Crystal; Symmetry; Case; Functional; Remark; Result
tetragonal Ga4PN2Sb; I-4, tetragonal; -; PBEsol; -; hole mass (harmonic mean over directions) 0.368 m_e
SnGeS4; I-4; 1 + 1 superlattice; PBEsol; -; "hole mass (harmonic mean over directions) 0.567 m_e; shear modulus (Hill average) 10.22 GPa; Young's modulus (Hill average) 25.55 GPa; highest zone-centre vibration of the computed cell 383.7 cm⁻¹; Poisson's ratio (Hill average) 0.249; longitudinal speed of sound in a polycrystal 2.967 km/s"
MgHgCd2Se4; P2221; 2 + 2 superlattice; rSCAN; -; hole mass (harmonic mean over directions) 0.270 m_e
monoclinic MgZnPN3; Cm, monoclinic; 1 + 1 superlattice; r2SCAN; -; hole mass (harmonic mean over directions) 1.029 m_e
monoclinic LaBr2I; P2_1/m, monoclinic; -; HSE06; -; hole mass (harmonic mean over directions) 0.984 m_e
orthorhombic Rb4CuAgP2; Amm2, orthorhombic; 2 + 2 superlattice; r2SCAN; -; hole mass (harmonic mean over directions) 2.302 m_e
trigonal Y2InGaC2O2; P3m1, trigonal; 1 + 1 superlattice; WC; -; hole mass (harmonic mean over directions) 0.525 m_e
tetragonal ordered InBr0.5Cl0.5; P4/mmm, tetragonal; 1 + 1 superlattice; LDA; -; hole mass (harmonic mean over directions) 0.163 m_e
scheelite-type BaMoO4; I41/a; -; r2SCAN; doubtful: two programs disagree under PBEsol; hole mass (harmonic mean over directions) 3.235 m_e
monoclinic Cs2SnGeCl2Br4; Cm, monoclinic; 1 + 1 superlattice; TM; -; hole mass (harmonic mean over directions) 0.069 m_e
Ti2Fe3As2; R3m; -; vdW-DF2; -; hole mass (harmonic mean over directions) 0.677 m_e
trigonal Mg4ZnHgAs4; P3m1, trigonal; 1 + 1 superlattice; r2SCAN+D3(BJ); -; "hole mass (harmonic mean over directions) 0.308 m_e; median energy of the optical transitions 3.628 eV"
wurtzite magnesium sulfide; P6_3mc, hexagonal; -; HISS; -; "hole mass (harmonic mean over directions) 0.709 m_e; shear modulus (Hill average) 21.59 GPa; Young's modulus (Hill average) 58.02 GPa; elastic constant C11 93.48 GPa; elastic constant C12 51.38 GPa; elastic constant C13 44.30 GPa"
tetragonal GeSeS; P-4m2, tetragonal; 2 + 2 superlattice; r2SCAN; -; "hole mass (harmonic mean over directions) 0.753 m_e; median energy of the optical transitions 5.599 eV"
rhombohedral CsRhS2; R-3m, rhombohedral; -; r2SCAN+rVV10; -; hole mass (harmonic mean over directions) 1.042 m_e
monoclinic Ba2HFI2; P2_1/m, monoclinic; 2 + 2 superlattice; r2SCAN; -; hole mass (harmonic mean over directions) 1.398 m_e